MACE-MPA-0 (machine-learned potential) run on FeCoB2 (iron cobalt boride) [No. 119], (100) slab, thickness t = 4.4 Å finished: surface energy γ = 2.78 J/m2
PBE run on β-Ga2Se3 [No. 9], (010) slab, thickness t = 12.0 Å finished: surface energy γ = 0.30 J/m2
r²SCAN run on GaSb [I-4m2], (100) surface, 16.3 Å film finished: surface energy γ = 0.41 J/m2
r²SCAN run on rh-In2O3, (0001) slab, thickness t = 9.7 Å finished: surface energy γ = 1.36 J/m2
PBEsol run on SnSi2CGe2 [Imm2], (100) surface, 7.2 Å film finished: surface energy γ = 0.84 J/m2
r²SCAN run on hcp Y [P63/mmc], (10-11) surface, 8.2 Å film (remark: doubtful: it includes the strain energy of another functional's geometry) finished: surface energy γ = 1.08 J/m2
TPSS run on NaSnP (sodium tin phosphide) [No. 186], (11-20) slab, thickness t = 7.9 Å (remark: doubtful: it includes the strain energy of another functional's geometry) finished: surface energy γ = 0.53 J/m2
PBEsol run on Ga5NP3As [No. 44], (100) slab, thickness t = 5.6 Å finished: surface energy γ = 0.90 J/m2
PET-OMat-S (machine-learned potential) run on HfTiSi2 [Pmn21], (100) surface, 5.6 Å film finished: surface energy γ = 1.82 J/m2
r²SCAN run on ordered AlP0.5As0.5 [No. 156], (11-20) slab, thickness t = 5.9 Å (remark: doubtful: it includes the strain energy of another functional's geometry) finished: surface energy γ = 0.91 J/m2
PBE run on intermetallic CoPd [No. 12], (100) slab, thickness t = 4.4 Å finished: surface energy γ = 1.54 J/m2
rev-vdW-DF2 run on WGeSi [No. 107], (110) slab, thickness t = 4.6 Å (remark: doubtful: it includes the strain energy of another functional's geometry) finished: surface energy γ = 2.07 J/m2
PBE+D3(BJ) run on ordered ZnS0.5Se0.5 [No. 26], (010) slab, thickness t = 6.7 Å (remark: doubtful: it includes the strain energy of another functional's geometry) finished: surface energy γ = 0.52 J/m2
rev-vdW-DF2 run on B2 HfCo [No. 221], (110) slab, thickness t = 13.2 Å (remark: not the ground state; doubtful: it includes the strain energy of another functional's geometry) finished: surface energy γ = 1.90 J/m2
MACE-MPA-0 (machine-learned potential) run on PdNiSi [P-62m], (10-10) surface, 5.3 Å film finished: surface energy γ = 1.65 J/m2
PET-MAD-S 1.6 (machine-learned potential) run on Cr2CO [P-6m2], (11-20) surface, 5.4 Å film finished: surface energy γ = 2.22 J/m2
BLYP run on BiAsO4 [I41/a], (001) surface, 8.7 Å film (remark: doubtful: it includes the strain energy of another functional's geometry) finished: surface energy γ = 0.28 J/m2
PET-OMAD-S (machine-learned potential) run on Mg [No. 166], (10-11) slab, thickness t = 11.0 Å finished: surface energy γ = 0.64 J/m2; vs experiment: Mg (P63/mmc): mean surface energy 0.79 J/m²
PBE run on L10 AgAu, (101) slab, thickness t = 9.6 Å finished: surface energy γ = 0.77 J/m2
PET-OMAD-S (machine-learned potential) run on HfSnS4 (hafnium tin sulfide) [No. 74], (110) slab, thickness t = 7.8 Å finished: surface energy γ = 0.46 J/m2
PBE run on costibite (CoSbS), (100) slab, thickness t = 7.2 Å finished: surface energy γ = 0.97 J/m2
PBE run on intermetallic MgZr2TiBi2 [No. 71], (100) slab, thickness t = 8.3 Å finished: surface energy γ = 0.89 J/m2
PBE run on intermetallic IrCuAl2 [No. 186], (10-10) slab, thickness t = 10.8 Å (remark: doubtful: it includes the strain energy of another functional's geometry) finished: surface energy γ = 1.85 J/m2
PET-OMat-S (machine-learned potential) run on TaNbO5 (tantalum niobium oxide) [No. 8], (010) slab, thickness t = 5.8 Å finished: surface energy γ = 0.62 J/m2
optB88-vdW run on ordered Ba0.5Ca0.5F2 [No. 166], (11-20) slab, thickness t = 8.3 Å (remark: doubtful: it includes the strain energy of another functional's geometry) finished: surface energy γ = 0.54 J/m2
revTPSS run on Ag4WO4 (silver tungsten oxide) [No. 139], (001) slab, thickness t = 7.3 Å (remark: doubtful: it includes the strain energy of another functional's geometry) finished: surface energy γ = 0.54 J/m2
LDA run on hcp Zn [No. 194], (0001) slab, thickness t = 10.2 Å (remark: doubtful: it includes the strain energy of another functional's geometry) finished: surface energy γ = 0.50 J/m2; vs experiment: surface energy 0.4 J/m² (single crystal, (0001) face, 298 K, approximate value, cleavage)
MACE-MPA-0 (machine-learned potential) run on BaSrRuO4 (barium strontium ruthenium oxide) [No. 107], (100) slab, thickness t = 5.8 Å finished: surface energy γ = 0.99 J/m2
PBE run on ordered PdGe0.5Si0.5 [No. 31], (100) slab, thickness t = 3.5 Å (remark: doubtful: it includes the strain energy of another functional's geometry) finished: surface energy γ = 1.09 J/m2
PW91 run on delta-Al3Ni2, (0001) slab, thickness t = 14.7 Å finished: surface energy γ = 1.78 J/m2
MACE-MPA-0+D3(BJ) (machine-learned potential) run on Al2CS [P3m1], (11-20) surface, 6.9 Å film finished: surface energy γ = 1.39 J/m2
LDA run on GeS2 [No. 154], (0001) slab, thickness t = 9.2 Å finished: surface energy γ = 0.67 J/m2